Simulation summary

Cl at the Σ13 (431)[-111] symmetric tilt grain boundary in fcc Cu, areal solute density 1/0.98 nm⁻²
functional: r²SCAN
remark: not checked against measurements
surface segregation energy from a substitutional site in bulk Cu, solute left at its as-cleaved site (negative if bound): -4.09 eV